Computed values

crystal & functional & d(C_ads–Mo_surf), shortest [angstrom] & d(O_ads–Mo_surf), shortest [angstrom] & maximum C–C bond distance in the adsorbate [angstrom] & intra-adsorbate C–O bond length [angstrom] \\
\hline
CH₃C(O)CC(CH₃)O on the (110) surface of molybdenum & rev-vdW-DF2 & 2.18 & 2.15 & 1.50 & 1.40 \\